First-principles data

Compound	Space group	Case	Functional	Result	measured
Ta3W2C5	Immm	-1% biaxial strain in the (001) plane	PBE	unit-cell edge length a 3.096 angstrom; lattice parameter b 4.389 angstrom; c-axis length 15.85 angstrom; density 14.97 g/cm3; average nearest-neighbor distance ⟨d_NN⟩ 2.195 angstrom; minimum distance from W to its nearest neighbors 2.195 angstrom	-
Heusler Co2GaMn	-	under an applied pressure of 4 GPa	PBEsol	density of states within about 0.2 eV of the Fermi energy 0.525 states/eV per atom; average v_F 2.047 10⁵ m/s; spin polarisation near the Fermi level 78.74 %; largest local magnetic moment (spin contribution) 2.629 Bohr magnetons; free-carrier plasma energy averaged over all directions 2.174 eV; direction-averaged ρλ 26.28 10⁻¹⁶ Ω m²	Co2GaMn (L21, Fm-3m) at ambient pressure: ordered moment = 3 μB (for Mn)
Hf2O9Sr3Ta	P-3m1	-	SevenNet-0 (machine-learned potential)	mean atomic volume 14.0 Å³/atom	-
CSiTaV	R3m	+1% strain applied along the [0001] axis	PBE	⟨ε_⊥⟩ -0.357 %	-